Simulation summary

| formula | space group | case | method | remark | result |
|---|---|---|---|---|---|
| alpha-quartz SiO2 | P3221 | Ge on Si's site next to Zr on Si's site, charge -1, spin 1/2, about C1 symmetry, nucleus: Ge with 4 O at 1.80 to 1.95 Å, part of the defect and with the most spin | DD-PBE0 on HSE06 geometries | a lower, rearranged state exists | quadrupole coupling eQVzz/h of ⁷³Ge 44.4 MHz; net spin on the atom (in its Voronoi cell) 0.554 electrons |
| gaseous Mo(NH2NH)Br3 | - | - | ωB97M-V//ωB97X-D3(BJ) | - | ground-state spin multiplicity 3 |
| shorted capacitor of tetragonal (P4mm) PbTiO3 (001) on SrO-ended SrRuO3(001) and under Ag(001) | - | 17 cation planes thick, ending in TiO2, cubic perovskite SrRuO3 and fcc Ag strained to fit the film, abrupt single-domain model, polarized away from the top interface, reached by spontaneous reversal from the opposite polarity, planes counted from the interface that the polarization points away from | r²SCAN+rVV10 | not checked against measurements; the top electrode is strained by up to 5.0% | density of states at the Fermi level in cation plane 1 0.017 per eV per cation; density of states at the Fermi level in cation plane 2 0.0038 per eV per cation; density of states at the Fermi level in cation plane 3 0.0019 per eV per cation; density of states at the Fermi level in cation plane 4 0.00012 per eV per cation; density of states at the Fermi level in cation plane 5 6.2e-05 per eV per cation; density of states at the Fermi level in cation plane 6 5.9e-06 per eV per cation |
| bare monoclinic ZrO2(001) | - | ordered monolayer of the sulfonic acid C8H18O3S (R-SO3H → RSO3* + H*, R = octyl, H* on a surface anion) | optB88-vdW on rev-vdW-DF2 geometries | not checked against measurements; the surface may rebuild to a lower form; a small difference, which magnifies errors; at one density or more, includes a rearrangement of the surface | reaction energy per added molecule (on going from 2.48 to 3.73 per nm², negative if favourable) -3.8 eV |
| amorphous In-Ga-Zn oxide (In:Ga:Zn = 1:3:6) | - | Ga atom (bonded to 4 O at 1.79 to 1.89 Å), defect-free, quenched sample 6 | r²SCAN with semicore states | such values missed their lab check; a learned potential made the glass | quadrupole coupling C_Q of ⁷¹Ga 18.5 MHz |
| Si(111), with one OH on each top Si atom | - | band of the Si-O stretch of OH bonded to Si (mixed with the bend of OH bonded to Si; motion of the slab's own bonds; 5 modes per cell) at the reacting site after the step O-H* + HfCl4 → O-HfCl3* + HCl, 1.2 nm² cell | r²SCAN+rVV10 | an idealized termination; the product may have lower forms | mean length of the stretching bonds 1.658 Å; Cartesian force constant between the bond's two atoms (along the bond) 24.2 eV/Å²; share of the named motion in the band 68 % |
| initially bare α-Al2O3(1-102), after replacing 0.8 O per nm² by 2 F each | - | reaction O(surface) + 2 HF(g) → 2 F(surface) + H2O(g), 1.22 nm² cell | r²SCAN+rVV10 | not checked against measurements | mean reaction energy (from zero up to this coverage) -2.19 eV |
| free-standing ZrO2 slab (parent phase: monoclinic P21/c, orientation: (111), cation layers: 6) | - | no adsorbates, 1 Ge_Zr per 49 Å² supercell, dopants in the mid-film layers | r²SCAN+rVV10 | not checked against measurements | mean change on doping in the bond vectors of cation layer 1 (counted from the surface, mean of both faces) 0.04 Å; mean change on doping in the bond vectors of cation layer 2 (counted from the surface, mean of both faces) 0.08 Å; mean change on doping in the bond vectors of cation layer 3 (counted from the surface, mean of both faces) 0.19 Å |
| bixbyite In2O3 | Ia-3 | Mo on In's site next to interstitial H, on the In site with 6 O neighbours at a mean 2.19 Å, net spin 1 μB at charge +3 and 2 μB at charge +2 | DD-r²SCAN | a lower electronic state was found; the pair isn't bound at some charges; from an extrapolated curve; such barriers missed their lab check, and real ones can be far lower | classical capture barrier from the configuration-coordinate curves (electron capture at charge +3) 0.00 eV |
| RuTi | Pm-3m | Sc migration by the vacancy mechanism, starting from Sc on Ru's site and a vacancy of Ru, whose lowest pair has Sc moved to Ti's site | PBEsol on r²SCAN geometries | not checked against measurements; a structure wasn't relaxed in its final electronic state; may not be converged with the cell's size; the host rearranges differently round the pair and the lone vacancy | solute-vacancy binding energy (positive if they attract) 0.49 eV |
| cubic SrTiO3 (Pm-3m) containing 2.1×10²¹ cm⁻³ substitutional Mo on Ti sites (12.5% site fraction) | - | non-SOC calculation, ordered array of neutral impurities, host at its undoped r2SCAN lattice constants | HSE06 on r²SCAN geometries | not checked against measurements; its carriers are neither clearly free nor bound | shift on doping of the lowest level into which the valence band edge splits (majority spin) -0.207 eV; spectral weight of the lowest level into which the valence band edge splits (majority spin) 13 %; shift on doping of the second-lowest level into which the valence band edge splits (majority spin) -0.077 eV; spectral weight of the second-lowest level into which the valence band edge splits (majority spin) 87 % |
| SiMe3(NHSiMe3) adsorbed on bare monoclinic HfO2(001) | - | coverage 0.95 per nm², intact | RPBE-D3//r²SCAN+rVV10 | not checked against measurements; the surface is metastable, as it has a lower form; at best metastable, as a reacted form is lower in r2SCAN+rVV10; a bond of the surface opens | adsorption energy (negative if bound) -1.17 eV |
| AlN | P6_3mc, hexagonal | C replacing N at an edge-type threading dislocation with an a-type Burgers vector, Burgers vector 1/3⟨11-20⟩, line along [0001], glide plane (1-100), core structure: 4 ring, one defect per 10.0 Å of line | HSE06 on r²SCAN geometries | the same calculation in r2SCAN missed its lab check in Si | binding energy to the dislocation (positive if they attract, charge -1) 1.97 eV; binding energy to the dislocation (positive if they attract, charge +1) 3.30 eV |
| a single Pd adatom on bare ZrN(100) | - | unreacted with the surface | DFT (PBEsol) | the same calculation in r2SCAN+rVV10 missed its lab check | binding energy against the free atom (positive if bound) 3.33 eV |
| amorphous phase of La2Si2O7 | - | reaction Si-O + NH3 → Si-NH2 + H-O of one molecule with one Si-O bond, for the bond that gave the lowest TS in the search | PBE0-D3(BJ) on r²SCAN+rVV10 geometries | barely checked against measurements; a learned potential made the glass; probably about 0.2 eV too low, to judge by coupled cluster on molecules; the search is unsure in glasses with a metal; includes the molecule's move from another atom, where it may react more easily | activation barrier (from the molecule's lowest state beside the bond) 0.94 eV |
| otherwise H-covered 3C-SiC(001)-2×1 | - | reaction H2(g) + Cl* → H* + HCl(g) (exchange with a surface group; the two bonds swap partners) at a surface Si atom, a neighbouring Si bears H, 1.52 nm² cell | r²SCAN+rVV10 | not checked against measurements | activation barrier (from the adsorbed state) 2.10 eV; transition-state energy (relative to the separated reactants) 2.07 eV; reverse barrier (from the adsorbed products) 1.39 eV |
| β-Ga2O3 | - | (Zr_Ga + V_O) complex, Ga site: 6-fold O coordination, mean distance 2.00 Å, O site: 3-fold Ga coordination, mean distance 1.87 Å, net moment 1 μB (q = +2) and 0 μB (q = +1), metastable geometry for q = +2 | DD-r²SCAN | one charge is never the lowest (negative U); the pair isn't bound at some charges; such values missed their lab check | relaxation energy (charge +2, from the geometry of charge +1) 1.41 eV; Huang Rhys factor (charge +2, from the geometry of charge +1) 51; effective phonon energy (charge +2, along the +2/+1 configuration coordinate) 24 meV; relaxation energy (charge +1, from the geometry of charge +2) 1.56 eV; Huang Rhys factor (charge +1, from the geometry of charge +2) 46; effective phonon energy (charge +1, along the +2/+1 configuration coordinate) 30 meV |
| protonolysis channel of the gas-phase WBr5 + HN(CH3)2 reaction leading to W(N(CH3)2)Br4 + HBr | - | - | ωB97M-V//ωB97X-D3(BJ) | - | Eckart tunneling factor at the highest transition state (100 °C) 1.4; Eckart tunneling factor at the highest transition state (200 °C) 1.3; Eckart tunneling factor at the highest transition state (300 °C) 1.2; Eckart tunneling factor at the highest transition state (400 °C) 1.1 |
| the aqueous equilibrium [TiO(H2O)5]²⁺ + C2H6O2 ⇌ [TiO(C2H6O2)(H2O)3]²⁺ + 2 H2O | - | ligand, in any protonation state: ethylene glycol | LC-ωPBE-D3(BJ)/SMD//B3LYP-D4 with no outer waters | not checked against measurements, and ωB97M-V/SMD's mean absolute error on binding constants is 9.3 log units | log10 of the equilibrium constant at 25 °C 1.8 |
| a shorted capacitor of polar (Pca21) Hf0.5Zr0.5O2 (001) between Ti-ended TiN(111) electrodes | - | 8 cation planes thick, ordered alloy, rock-salt TiN strained to fit the film, abrupt single-domain model, polarization counted from cubic fluorite, with Ta in place of all the outermost cations and 1/2 O added for each outermost cation at its top interface, polarized toward the top interface, at the interface that the polarization points away from | r²SCAN+rVV10 | not checked against measurements | distance from the film's outermost cations to the electrode's first plane 2.79 Å; buckling of the electrode's first plane 0.16 Å; Bader charge of the nearer half of the electrode 6.17 e/nm²; mean Bader charge of the film's outermost O -1.40 e; greatest height of the film's O beyond its outermost cations 1.69 Å |
| cubic Sc2O3 | Ia-3 | F on O's site next to interstitial H, charge 0, C1 symmetry, local vibrational mode: the 2nd highest of 3 | r2SCAN meta-GGA | - | harmonic wavenumber 1248 cm-1; harmonic wavenumber (80-site cell, one k-point) 1284 cm-1; harmonic wavenumber (D in place of the defect's H) 899 cm-1 |
| bare rutile SnO2(110) | - | ordered monolayer of the alcohol C4H10O (R-OH → RO* + H*, R = butyl, H* on a surface anion) | r²SCAN+rVV10 on rev-vdW-DF2 geometries | not checked against measurements; sensitive to the slab's thickness; a small difference, which magnifies errors | reaction energy per added molecule (on going from 2.33 to 3.11 per nm², negative if favourable) -1.6 eV |
| SiH3Cl* → SiH2Cl* + H* step on Si-terminated NiSi2(111) at a CH2CHCH2 precoverage of 5.2 nm⁻² | - | in-plane cell area 1.15 nm² | harmonic transition-state theory on RPBE//rev-vdW-DF2 | the layer has a lower arrangement that the search missed; the surface itself rearranges; the layer rearranges into a higher form than its reference, and a lower one may exist; the search may have missed a lower arrangement of the layer | log10 of the reaction probability per collision from the gas (300 °C, if the layer doesn't block it) -24.6 |
| dissociation of adsorbed Si2H6 into adsorbed SiH3SiH2 and adsorbed H on the Si-terminated (011) surface of PtSi (b < a < c setting) precovered with 5.1 F per nm² | - | in-plane cell area 1.58 nm² | r²SCAN+rVV10//rev-vdW-DF2 | the same calculation in rev-vdW-DF2 missed its lab check on clean surfaces' barriers; it binds differently on the clean surface | energy of the transition state less that on the clean surface, both relative to the gas 0.08 eV |